DFT results

At the PBEsol level, BaSrCrNbO6 (space group F-43m) (↑↓↑↓ spin stacking of (111) planes) shows a net magnetization of 0.0 Bohr magnetons per atom.